Calculated properties

compound & system & theory & remark & bond-stretching force constant k between Ge and its nearest Si neighbor [eV/Å²] & Ge–Si stretching force constant for the 2nd nearest Si atom [eV/Å²] & radial force constant per pair for the 3rd to 4th shortest Ge–Si distances [eV/Å²] \\
\hline
4H-silicon carbide & Ge$_{C}$ defect, 4H phase, h site of the C sublattice, +2 charge state, spin moment 2 μ$_{B}$ & DFT-r2SCAN & rough, as its electronic state depends on the k-points; the force constants are rough; sensitive to a small gap between the defect's levels & 16.5 & 10.8 & 9.8 \\